O at the asymmetric 61.9° grain boundary (1 -5 5)/(-7 -1 1) (Σ17) in bcc Mo (lowest arrangement found, 1.41 solute atoms per nm²) was studied in r2SCAN meta-GGA (remark: not checked against measurements; the solute changed the boundary's structure), where its mean solute segregation energy relative to the most stable bulk Mo site (negative for binding) equals -2.60 eV.